First-principles data

Crystal	Symmetry	Case	Functional	Remark	Result
Ti adatom on C49 TiSi2(001) (Si/Ti-terminated)	-	ideal bulk-truncated surface	r2SCAN	not checked against measurements; its lowest form is Ti on Si's site plus Si adatom; a lower path may exist; uses lower magnetic states in which it wasn't relaxed; this ideal face wouldn't be stable in equilibrium	Vineyard attempt frequency (across [100]) 140 THz; magnitude of the saddle's imaginary frequency (across [100]) 2.7 THz
the Si adatom on Lu-terminated CrB-type LuSi(010)	-	ideal cut, lowest-energy termination	r2SCAN	not checked against measurements; this ideal face wouldn't be stable in equilibrium	Vineyard attempt frequency (across [001]) 20 THz; magnitude of the saddle's imaginary frequency (across [001]) 2.4 THz
Al adatom on Al-terminated θ-CuAl2(110)	-	most stable rearrangement of the surface atoms found with 1×1 periodicity	r2SCAN	not checked against measurements	Vineyard attempt frequency (across [1-11]) 0.74 THz; magnitude of the saddle's imaginary frequency (across [1-11]) 1.6 THz
Ni vacancy on Ni/Si-terminated fluorite NiSi2(331)	-	bulk-truncated surface, most stable termination	r2SCAN	not checked against measurements; its lowest form is Si vacancy plus Si on Ni's site; a lower path may exist; this ideal face wouldn't be stable in equilibrium	Vineyard attempt frequency (along [-110]) 170 THz; magnitude of the saddle's imaginary frequency (along [-110]) 3.1 THz
the Cu adatom on Al/Cu-terminated C2/m CuAl(20-1)	-	top atoms shifted to the lowest form found in the cut's own cell, cell with β = 125°	r2SCAN	not checked against measurements; this form of the face wouldn't be stable in equilibrium	Vineyard attempt frequency (along [0-10]) 1.1 THz; magnitude of the saddle's imaginary frequency (along [0-10]) 2.0 THz
the Al adatom on Al/Au-terminated P21/m AuAl(10-1)	-	ideal cut, lowest-energy termination, cell with β = 92°	r2SCAN	not checked against measurements; a lower path may exist; may depend on the cell's size; this ideal face wouldn't be stable in equilibrium	Vineyard attempt frequency (across [010]) 22 THz; magnitude of the saddle's imaginary frequency (across [010]) 0.7 THz
surface V_Si on ScSi(010) (CrB prototype, Sc/Si termination)	-	bulk-truncated surface, most stable termination	r2SCAN	not checked against measurements; uses lower magnetic states in which it wasn't relaxed	Vineyard attempt frequency (along [001]) 270 THz; magnitude of the saddle's imaginary frequency (along [001]) 4.4 THz
Mo vacancy on Mo/Si-terminated A15 Mo3Si(100)	-	bulk-truncated surface, most stable termination	r2SCAN	not checked against measurements	Vineyard attempt frequency (along the faster of two perpendicular surface axes) 120 THz; magnitude of the saddle's imaginary frequency (along the faster of two perpendicular surface axes) 3.2 THz
Pd2Al3	P-3m1	Pd-Al divacancy	r2SCAN	not checked against measurements; a lower path may exist; an unusually large prefactor, for which the harmonic approximation is untested	Vineyard attempt frequency (in the basal plane) 1800 THz
self-adatom on the (331) surface of face-centered cubic iridium	-	ideal bulk-truncated surface	r2SCAN	not checked against measurements; may include the magnetism of the slab's underside; uses lower magnetic states in which it wasn't relaxed	Vineyard attempt frequency (across [-110]) 2.0 THz; magnitude of the saddle's imaginary frequency (across [-110]) 1.8 THz
single calcium atom adsorbed on the Ca-terminated (100) facet of Al2Ca in the C15 structure	-	bulk-truncated surface, most stable termination	r2SCAN	not checked against measurements; uses lower magnetic states in which it wasn't relaxed; this ideal face wouldn't be stable in equilibrium	Vineyard attempt frequency (along the faster of two perpendicular surface axes) 3.1 THz; magnitude of the saddle's imaginary frequency (along the faster of two perpendicular surface axes) 1.6 THz
self-adatom on the (111) surface of face-centered cubic copper	-	ideal bulk-truncated surface	r2SCAN	not checked against measurements	Vineyard attempt frequency 1.6 THz; magnitude of the saddle's imaginary frequency 1.2 THz
Al adatom on Al/Au-terminated fluorite AuAl2(110)	-	ideal bulk-truncated surface	r2SCAN	not checked against measurements; this ideal face wouldn't be stable in equilibrium	Vineyard attempt frequency (across [-110]) 6.3 THz; magnitude of the saddle's imaginary frequency (across [-110]) 2.2 THz
vacant Si site on the Si-terminated (021) facet of ZrSi2 in the C49 structure	-	ideal bulk-truncated surface	r2SCAN	not checked against measurements; another, rearranged cut of this plane is lower; this ideal face wouldn't be stable in equilibrium	Vineyard attempt frequency (across [100]) 15 THz; magnitude of the saddle's imaginary frequency (across [100]) 1.9 THz
the Si adatom on Si-terminated MnP-type RhSi(011)	-	ideal cut, lowest-energy termination	r2SCAN	not checked against measurements	Vineyard attempt frequency (along [100]) 1.1 THz; magnitude of the saddle's imaginary frequency (along [100]) 3.3 THz
adsorbed titanium atom on the Al-terminated (001) facet of Al3Ti in the D0_22 phase	-	bulk-truncated surface, most stable termination	r2SCAN	not checked against measurements; its lowest form is Ti on Al's site plus Al adatom; uses lower magnetic states in which it wasn't relaxed	Vineyard attempt frequency 13 THz; magnitude of the saddle's imaginary frequency 3.2 THz
Si adatom on C49 HfSi2(001) (Hf/Si-terminated)	-	ideal bulk-truncated surface	r2SCAN	not checked against measurements; a lower path may exist; uses lower magnetic states in which it wasn't relaxed; this ideal face wouldn't be stable in equilibrium	Vineyard attempt frequency (across [100]) 44 THz; magnitude of the saddle's imaginary frequency (across [100]) 2.7 THz
the Li adatom on Al/Li-terminated L12 Al3Li(110)	-	top atoms shifted to the lowest form found in the cut's own cell	r2SCAN	not checked against measurements; this form of the face wouldn't be stable in equilibrium	Vineyard attempt frequency (across [001]) 10 THz; magnitude of the saddle's imaginary frequency (across [001]) 2.7 THz
the Mo vacancy on Al/Mo-terminated A15 Mo3Al(100)	-	ideal cut, lowest-energy termination	r2SCAN	not checked against measurements; a lower path may exist; may include the magnetism of the slab's underside; uses lower magnetic states in which it wasn't relaxed; this ideal face wouldn't be stable in equilibrium	Vineyard attempt frequency (along the slower of two perpendicular surface axes) 18 THz; magnitude of the saddle's imaginary frequency (along the slower of two perpendicular surface axes) 2.2 THz
the Al adatom on Al-terminated L12 Al3Zr(110)	-	ideal cut, lowest-energy termination	r2SCAN	not checked against measurements	Vineyard attempt frequency (along [001]) 2.2 THz; magnitude of the saddle's imaginary frequency (along [001]) 0.8 THz
the Al adatom on Al/Ni-terminated D513 Ni2Al3(11-20)	-	ideal cut	r2SCAN	not checked against measurements; its lowest form is Al on Ni's site plus Ni adatom; this ideal face wouldn't be stable in equilibrium	Vineyard attempt frequency (across [001]) 9.5 THz; magnitude of the saddle's imaginary frequency (across [001]) 1.2 THz
Pd2Si	#189	vacant Pd site	r2SCAN	not checked against measurements; the vibrations may not be converged with the k-points; the crystal distorts easily, so it may depend on the cell; may be far off, as the crystal is nearly unstable	Vineyard attempt frequency (along c) 2.1 THz
the Zr adatom on Al/Zr-terminated CrB-type ZrAl(001)	-	ideal cut	r2SCAN	not checked against measurements; its lowest form is Zr on Al's site plus Al adatom; a lower path may exist; may include the magnetism of the slab's underside; uses lower magnetic states in which it wasn't relaxed; this ideal face wouldn't be stable in equilibrium	Vineyard attempt frequency (across [100]) 63 THz; magnitude of the saddle's imaginary frequency (across [100]) 1.8 THz
the Ta adatom on Si/Ta-terminated C40 TaSi2(11-20)	-	ideal cut, lowest-energy termination	r2SCAN	not checked against measurements; a lower path may exist; uses lower magnetic states in which it wasn't relaxed; this ideal face wouldn't be stable in equilibrium	Vineyard attempt frequency (across [001]) 1.6 THz; magnitude of the saddle's imaginary frequency (across [001]) 1.6 THz